cod adsorbed on Ir(211), cod: 1,5-cyclooctadiene; detailed balance with unit sticking on optB88-vdW//rev-vdW-DF2 (remark: the same calculation in rev-vdW-DF2 missed its lab check on binding energies); common logarithm of the desorption rate coefficient k_des in s⁻¹ at 200 °C: -14.5; common logarithm of the desorption rate coefficient k_des in s⁻¹ at 300 °C: -8.7; common logarithm of the desorption rate coefficient k_des in s⁻¹ at 400 °C: -4.7
cation–anion codoped Pca2₁ HfO2 (La on 3.12% of cation sites, F on 1.56% of anion sites), 0 GPa, Hf31LaO63F quasirandom supercell, single configuration; LDA (remark: not checked against measurements); unit-cell edge length a: 5.195 Å; b-axis length: 5.002 Å; unit-cell dimension along the c axis: 5.020 Å